First-principles data

r2SCAN+rVV10 gives the Co_Ti defect in ilmenite TiMgO₃ (1 in every 8 substituted) a net μ_spin per cell of 5 Bohr magnetons and a largest single-site spin moment (m_max) of 3.188 Bohr magnetons.